1. abstraction ZrCl₄(g) + CH₃(g) → ZrCl₃(g) + CH₃Cl(g): transition-state theory with Eckart tunneling on ωB97M-V//ωB97X-D3(BJ) (remark: not checked against measurements) log10 k at 100 °C (high-pressure limit, k in cm³ molecule⁻¹ s⁻¹) -26.1, log10 k at 200 °C (high-pressure limit, k in cm³ molecule⁻¹ s⁻¹) -23.1, log10 k at 300 °C (high-pressure limit, k in cm³ molecule⁻¹ s⁻¹) -21.2, log10 k at 400 °C (high-pressure limit, k in cm³ molecule⁻¹ s⁻¹) -19.9
2. (100) facet of body-centred cubic Mo with 8.2 N atoms per 100 Å² placed on it at random and then annealed, mean of 2 samples, 159 Å² surface cell: LAK + Boltzmann transport (remark: the same calculation in r2SCAN missed its lab check; the bare face reconstructs in this cell) degree of diffuse electron scattering, 1 - p (0 when purely specular) 0.669, surface-scattering contribution to the resistivity–thickness product per surface, thick-film limit 9.00 μΩ cm nm
3. ZrSiO₄ glass, reaction Zr-O + H2O → Zr-OH + H-O of one molecule with one Zr-O bond, at one 1.99 Å bond picked as typical, with the attacked Zr bonded to 8 O, and the leaving O to 1 Si and 1 Zr at an angle of 160° to the bond: transition-state theory on r²SCAN+rVV10 (remark: not checked against measurements; a learned potential made the glass; other bonds change too; may be several orders of magnitude too high; the search is unsure in glasses with a metal; includes the molecule's move from another atom, where it may react more easily; rough, as the saddle's unstable mode wasn't resolved; the attacked bond doesn't fully break; a higher saddle may lie on the way; no tunnelling or back reaction) log10 of the first-order rate constant in s⁻¹ at 25 °C for a molecule adjacent to the bond -29.7
4. Cu₂O(100) with bridging OH at an areal density of 5.6/nm², standing in for copper's native oxide, reaction Hacac → acac* + H* (by O-H scission; Hacac = acetylacetone (enol)), 1.43 nm² cell: optB88-vdW//r²SCAN+rVV10 (remark: not checked against measurements) reaction energy with the products still adsorbed and the surface annealed, referenced to the separated reactants -0.91 eV